Nb3AsP2 [Cc, no. 9] by DFT (r2SCAN) -> volume 16 Å³ per atom
Al2Ni [P-3m1, no. 164], -2.4% uniaxial strain along [0001] by DFT-PBEsol -> volume 13 Å³ per atom